DFT results

Formula & Space group & Theory & Result \\
\hline
La3AlSn & C2/m & r2SCAN & net magnetization 0.23 μB/atom \\
Rh2AuGe4 & R-3m & r2SCAN & first-neighbor distance r(Rh–Ge) 2.49 Å; first-neighbor distance r(Rh–Au) 2.72 Å \\